{"formula": "crystalline VZrN2 deposited on a-HfO2, interfacial oxygen 2 nm⁻²", "xc": "r²SCAN", "remark": "a learned potential made the glass", "work function of the metal surface exposed by separating the interface [eV]": 4.746, "rigid work of separation [J m⁻²]": 3.946}
{"formula": "crystalline MoPt on amorphous ZrO2 with 2 O/nm² between them", "xc": "r²SCAN", "remark": "a learned potential made the glass", "work function of the metal surface exposed by separating the interface [eV]": 5.428, "rigid work of separation [J m⁻²]": 3.540}
{"formula": "crystalline Mo3TaC4 deposited on a-ZrO2, interfacial oxygen 4.5 nm⁻²", "xc": "r²SCAN", "remark": "a learned potential made the glass", "work function of the metal surface exposed by separating the interface [eV]": 5.412}
{"formula": "crystalline Nb3Ag deposited on a-HfO2, interfacial oxygen 4.5 nm⁻²", "xc": "r²SCAN", "remark": "a learned potential made the glass", "work function of the metal surface exposed by separating the interface [eV]": 4.741, "rigid work of separation [J m⁻²]": 2.558}
{"formula": "crystalline AlNb deposited on a-HfO2", "xc": "r²SCAN", "remark": "a learned potential made the glass", "work function of the metal surface exposed by separating the interface [eV]": 4.172, "rigid work of separation [J m⁻²]": 2.578}
{"formula": "TiZn on amorphous Al2O3", "xc": "r²SCAN", "remark": "a learned potential made the glass", "work function of the metal surface exposed by separating the interface [eV]": 3.741, "rigid work of separation [J m⁻²]": 1.751}
{"formula": "crystalline NbTaN2 deposited on a-ZrO2, interfacial oxygen 7 nm⁻²", "xc": "r²SCAN", "remark": "a learned potential made the glass", "work function of the metal surface exposed by separating the interface [eV]": 6.890}
{"formula": "Sc3Pb deposited on a-HfO2", "xc": "r²SCAN", "remark": "a learned potential made the glass", "work function of the metal surface exposed by separating the interface [eV]": 3.091, "rigid work of separation [J m⁻²]": 3.676}
{"formula": "largely disordered Ca on amorphous HfSiO4 with 2 O/nm² between them", "xc": "r²SCAN", "remark": "a learned potential made the glass", "work function of the metal surface exposed by separating the interface [eV]": 2.838, "rigid work of separation [J m⁻²]": 2.999}
{"formula": "crystalline Ir on amorphous ZrO2 with 4.5 O/nm² between them", "xc": "r²SCAN", "remark": "a learned potential made the glass", "work function of the metal surface exposed by separating the interface [eV]": 6.285, "rigid work of separation [J m⁻²]": 1.955}
{"formula": "Be deposited on a-HfSiO4", "xc": "r²SCAN", "remark": "a learned potential made the glass", "work function of the metal surface exposed by separating the interface [eV]": 4.255, "rigid work of separation [J m⁻²]": 1.970}
{"formula": "Sc3Ni deposited on a-HfO2", "xc": "r²SCAN", "remark": "a learned potential made the glass", "work function of the metal surface exposed by separating the interface [eV]": 3.158, "rigid work of separation [J m⁻²]": 3.924}
{"formula": "Hf3Cr deposited on a-Al2O3", "xc": "r²SCAN", "remark": "a learned potential made the glass", "work function of the metal surface exposed by separating the interface [eV]": 3.455, "rigid work of separation [J m⁻²]": 3.896}
{"formula": "crystalline Au3W deposited on a-Al2O3", "xc": "r²SCAN", "remark": "a learned potential made the glass", "work function of the metal surface exposed by separating the interface [eV]": 4.939, "rigid work of separation [J m⁻²]": 1.289}
{"formula": "largely disordered LaRu deposited on a-Al2O3, interfacial oxygen 2 nm⁻²", "xc": "r²SCAN", "remark": "a learned potential made the glass", "work function of the metal surface exposed by separating the interface [eV]": 2.765, "rigid work of separation [J m⁻²]": 3.163}
{"formula": "crystalline Hf3AlN4 on amorphous ZrO2 with 2 O/nm² between them", "xc": "r²SCAN", "remark": "a learned potential made the glass", "work function of the metal surface exposed by separating the interface [eV]": 4.780, "rigid work of separation [J m⁻²]": 4.855}
{"formula": "crystalline Zr3MoN4 on amorphous Al2O3 with 7 O/nm² between them", "xc": "r²SCAN", "remark": "a learned potential made the glass", "work function of the metal surface exposed by separating the interface [eV]": 5.256}
{"formula": "crystalline Ir3Cr on amorphous HfO2", "xc": "r²SCAN", "remark": "a learned potential made the glass", "work function of the metal surface exposed by separating the interface [eV]": 5.318, "rigid work of separation [J m⁻²]": 1.919}
{"formula": "AgZn on amorphous Al2O3", "xc": "r²SCAN", "remark": "a learned potential made the glass", "work function of the metal surface exposed by separating the interface [eV]": 4.195, "rigid work of separation [J m⁻²]": 0.863}
{"formula": "VSi3 deposited on a-ZrO2", "xc": "r²SCAN", "remark": "a learned potential made the glass", "work function of the metal surface exposed by separating the interface [eV]": 4.536, "rigid work of separation [J m⁻²]": 1.730}
{"formula": "crystalline TaTiN2 deposited on a-Al2O3, interfacial oxygen 7 nm⁻²", "xc": "r²SCAN", "remark": "a learned potential made the glass", "work function of the metal surface exposed by separating the interface [eV]": 6.188}
{"formula": "crystalline NbRu deposited on a-ZrO2, interfacial oxygen 7 nm⁻²", "xc": "r²SCAN", "remark": "a learned potential made the glass", "work function of the metal surface exposed by separating the interface [eV]": 4.880, "rigid work of separation [J m⁻²]": 3.014}
{"formula": "largely disordered Mo3Sr deposited on a-HfO2, interfacial oxygen 7 nm⁻²", "xc": "r²SCAN", "remark": "a learned potential made the glass", "work function of the metal surface exposed by separating the interface [eV]": 3.101}
{"formula": "crystalline Hf3TiN4 on amorphous ZrO2 with 7 O/nm² between them", "xc": "r²SCAN", "remark": "a learned potential made the glass", "work function of the metal surface exposed by separating the interface [eV]": 5.497}
{"formula": "Y deposited on a-ZrO2", "xc": "r²SCAN", "remark": "a learned potential made the glass", "work function of the metal surface exposed by separating the interface [eV]": 3.136}
{"formula": "RuTi deposited on a-HfO2", "xc": "r²SCAN", "remark": "a learned potential made the glass", "work function of the metal surface exposed by separating the interface [eV]": 3.739, "rigid work of separation [J m⁻²]": 3.138}
{"formula": "largely disordered Ba on amorphous ZrO2", "xc": "r²SCAN", "remark": "a learned potential made the glass", "work function of the metal surface exposed by separating the interface [eV]": 2.439, "rigid work of separation [J m⁻²]": 3.649}
{"formula": "PtSi deposited on a-Al2O3", "xc": "r²SCAN", "remark": "a learned potential made the glass", "work function of the metal surface exposed by separating the interface [eV]": 4.866, "rigid work of separation [J m⁻²]": 1.491}
{"formula": "La3Si on amorphous Al2O3", "xc": "r²SCAN", "remark": "a learned potential made the glass", "work function of the metal surface exposed by separating the interface [eV]": 2.624}
{"formula": "crystalline MoRu deposited on a-ZrO2, interfacial oxygen 2 nm⁻²", "xc": "r²SCAN", "remark": "a learned potential made the glass", "work function of the metal surface exposed by separating the interface [eV]": 4.928, "rigid work of separation [J m⁻²]": 2.811}
{"formula": "crystalline HfWN2 deposited on a-Al2O3, interfacial oxygen 4.5 nm⁻²", "xc": "r²SCAN", "remark": "a learned potential made the glass", "work function of the metal surface exposed by separating the interface [eV]": 5.610}
{"formula": "AlTc on amorphous ZrO2", "xc": "r²SCAN", "remark": "a learned potential made the glass", "work function of the metal surface exposed by separating the interface [eV]": 4.167, "rigid work of separation [J m⁻²]": 2.584}